[HSE06] 2H-aluminum nitride, (H_i + Ti_Al) complex, net spin moment: 0 μB for charge +2, 1 μB for charge +1, metastable defect configuration for charge +1 (remark: one charge is never the lowest (negative U); the pair isn't bound at some charges): trap level E_t − E_v (2+/1+) = 3.05 eV, trap depth E_c − E_t (2+/1+) = 2.54 eV
[r²SCAN with HSE06 band edges] anosovite-type tantalum(V) nitride, point defect Au_i (remark: a lower state may be missing; spin-orbit coupling matters here, and is left out; less sure for a partly filled d or f shell): trap level E_t − E_v (3+/1+) = 0.68 eV, trap depth E_c − E_t (3+/1+) = 1.59 eV
[G0W0 from r²SCAN + r²SCAN+rVV10 relaxation energies] triclinic Ge4SeS3 (P-1, No. 2), point defect Ti_Ge, chemically ordered alloy, 2i site, 3 S neighbors, mean bond length 2.44 Å (remark: less sure for a partly filled d or f shell; a charge may not be stable; not converged with the cell's size; not checked against measurements): trap level E_t − E_v (2+/1+) = 0.18 eV
[DD-r²SCAN] 4H-SiC (P63mc), B on Si's site next to Mg on Si's site, on the quasi-cubic site of Si and the quasi-cubic site of Si, net spin 3 μB at charge 0 and 2 μB at charge -1, in a metastable form at charge -1 (remark: the spin is unsure): trap level E_t − E_v (0/1-) = 0.81 eV, trap depth E_c − E_t (0/1-) = 2.69 eV
[HSEsol] rhombohedral lanthanum aluminate (R-3c, No. 167), (H_i + Sr_La) complex, ground-state configuration in each charge state (remark: the pair may not be bound; not checked against measurements): trap level E_t − E_v (0/2-) = 4.54 eV
[r2SCAN] monoclinic ZrO2 (P21/c), Pt on Zr's site, net spin 1 μB at charge -1 and 0 μB at charge -2, in a metastable form at charge -2 (remark: one charge is never the lowest (negative U); this method missed its lab check): trap level E_t − E_v (1-/2-) = 3.19 eV, trap depth E_c − E_t (1-/2-) = 0.96 eV
[HSE06] Mg3CdTe4 (P-43m), Cu on Mg's site, an ordered alloy (remark: spin-orbit coupling matters here, and is left out; less sure for a partly filled d or f shell; the host's gap may be too narrow; this method missed its lab check): trap level E_t − E_v (0/1-) = 0.72 eV, trap depth E_c − E_t (0/1-) = 2.03 eV
[HISS] orthorhombic disilicon dinitride oxide (Si2N2O) (Cmc21, No. 36), point defect Sc_Si, total magnetization (μB): 2 for q = +1, 1 for q = 0 (remark: this method missed its lab check): trap level E_t − E_v (1+/0) = 0.50 eV, trap depth E_c − E_t (1+/0) = 6.93 eV
[HSE06] cristobalite-like germanium diselenide (I-42d, No. 122), point defect Re_Ge (remark: spin-orbit coupling matters here, and is left out; less sure for a partly filled d or f shell; the host's gap may be too narrow): trap level E_t − E_v (1+/0) = 0.86 eV, trap depth E_c − E_t (1+/0) = 1.59 eV
[HSE06] orthorhombic yttrium fluoride (Pnma, No. 62), point defect Br_F, 4c site, 3 Y and 8 F neighbors at an average distance of 2.63 Å (remark: the carriers may be the host's own; a charge may not be stable; the host's gap may be too narrow): trap level E_t − E_v (3-/4-) = 9.74 eV, trap depth E_c − E_t (3-/4-) = 0.48 eV
[DD-RSH-CAM] cubic Zn4SeS3 (P-43m, No. 215), point defect B_Se, alloy with an ordered atomic arrangement (remark: an unsure finite-size correction): trap level E_t − E_v (5+/3+) = 0.47 eV, trap depth E_c − E_t (5+/3+) = 3.24 eV
[r²SCAN+rVV10 with HSE06 band edges + a hydrogenic model with r²SCAN's band mass] zinc blende cadmium telluride (F-43m, No. 216), point defect Na_i (remark: a lower state may be missing; spin-orbit coupling matters here, and is left out): trap level E_t − E_v (1+/0) = 1.56 eV, trap depth E_c − E_t (1+/0) = 0.01 eV
[DD-RSH-CAM] m-hafnium oxide, point defect As_O, 4e site, 3 Hf + 1 O neighbors, mean distance 2.19 Å (remark: an unsure finite-size correction; this method missed its lab check): trap level E_t − E_v (7+/5+) = 2.02 eV, trap depth E_c − E_t (7+/5+) = 4.82 eV
[DD-r²SCAN] HZO (HfZrO4) (Pc, No. 7), (Mg_Hf + C_O) complex, ordered phase of the alloy, minimum-energy defect configuration at each q (remark: not checked against measurements): trap level E_t − E_v (2+/1-) = 3.98 eV, ∂(ε(+2/-1) − E_VBM)/∂P = 4 meV/GPa, pressure coefficient of E_C − ε(+2/-1) = 10 meV/GPa
[HSE06] α-quartz SiO2 (P3221), C on Si's site next to Zr on Si's site, in its lowest form at each charge (remark: not checked against measurements): trap level E_t − E_v (1+/0) = 1.34 eV, ∂(ε(+1/0) − E_VBM)/∂P = -153 meV/GPa, pressure coefficient of E_C − ε(+1/0) = 258 meV/GPa
[HSE06] alpha-alumina, (V_Al + Mg_Al) complex, ground-state configuration in each charge state (remark: the spin is unsure; the pair may not be bound; its two charges lie on unlike sites or axes; not checked against measurements): trap level E_t − E_v (1-/2-) = 1.80 eV, ∂(ε(-1/-2) − E_VBM)/∂P = 22 meV/GPa, pressure coefficient of E_C − ε(-1/-2) = 29 meV/GPa
[G0W0 from r²SCAN + r²SCAN relaxation energies] rhombohedral BaTiO3 (R3m), Bi on Ti's site (remark: spin-orbit coupling matters here, and is left out; the host's gap is unsure; not converged with the cell's size; not checked against measurements): trap level E_t − E_v (1+/1-) = 2.02 eV
[r²SCAN with HSE06 band edges] orthorhombic MgZnO2 (Pmc21, No. 26), point defect P_O, chemically ordered alloy, host site 2a with 2 Mg/2 Zn coordination, d_avg = 1.98 Å (remark: a charge may not be stable; an unsure finite-size correction; the host's gap may be too narrow; this method missed its lab check): trap level E_t − E_v (7+/5+) = 0.03 eV, trap depth E_c − E_t (7+/5+) = 3.84 eV
[G0W0 from r²SCAN + r²SCAN relaxation energies] MgZn3Se4 (P-43m), B on Se's site, an ordered alloy (remark: may be too deep; the host's gap may be too narrow; not converged with the cell's size; not checked against measurements): trap level E_t − E_v (1-/2-) = 2.50 eV
[HISS] hafnon (hafnium silicate), point defect La_Hf, total magnetization (μB): 2 for q = +1, 1 for q = 0 (remark: this method missed its lab check): trap level E_t − E_v (1+/0) = 0.76 eV, trap depth E_c − E_t (1+/0) = 7.44 eV
[r²SCAN+rVV10] Fe_N defect in a freestanding h-BN monolayer (remark: such values missed their lab check): trap level E_t − E_v (2+/1+) = -1.89 eV, (+2/+1) charge transition level relative to the vacuum level = -7.93 eV, trap level E_t − E_v (1+/0) = 1.16 eV, (+1/0) charge transition level relative to the vacuum level = -4.88 eV, trap level E_t − E_v (0/1-) = 4.04 eV, (0/-1) charge transition level relative to the vacuum level = -2.00 eV
[r²SCAN with HSE06 band edges] cubic scandium oxide, point defect Ag_i (remark: a lower state may be missing; less sure for a partly filled d or f shell; the host's gap may be too narrow): trap level E_t − E_v (2+/1+) = 1.17 eV, trap depth E_c − E_t (2+/1+) = 4.52 eV
[DD-RSH-CAM] α-quartz germanium dioxide (P3121, No. 152), point defect P_O (remark: not converged with the cell's size; the carriers may be the host's own; a charge may not be stable; the host's gap may be too wide; this method missed its lab check): trap level E_t − E_v (6+/3+) = 2.88 eV, trap depth E_c − E_t (6+/3+) = 5.50 eV
[G0W0 from r²SCAN + r²SCAN relaxation energies] alpha-gallium oxide, point defect Ir_Ga (remark: spin-orbit coupling matters here, and is left out; less sure for a partly filled d or f shell; the host's gap may be too narrow; not converged with the cell's size; not checked against measurements): trap level E_t − E_v (1+/0) = 2.69 eV; vs expt.: Ga2O3 (C2/m): defect level below the conduction band 2.25 eV (single crystal, for Ir, deep donor, Ir3+/Ir4+, Ga(II) site, optical threshold, photoinduced IR absorption)